formula, case, functional, remark, "Franck–Condon (vertical) transition level from charge -1 to -2, above Ev of a-InGaZnO₄ [eV]", reorganisation energy released in charge state -2 after vertical charge transition from -1 [eV], ΔQ (-1/-2) [amu^½ Å]
interstitial-type O defect near the boundary of non-crystalline HfO₂ on non-crystalline InGaZnO₄, "0.8 Å into the amorphous InGaZnO4 from interface 2, bonded to 1 Hf + 1 In + 1 O at charge +1, bonded to 1 Ga + 2 Hf at charge -2", HSE, one site in one model; a metastable level; the glass itself may hold the carrier; includes a wider rearrangement of the stack; the defect moves or rebonds away from this site; not converged with the cell's size; its depth differs with its charge; this method missed its lab check; includes rebonding, 3.60, 1.90, 24.6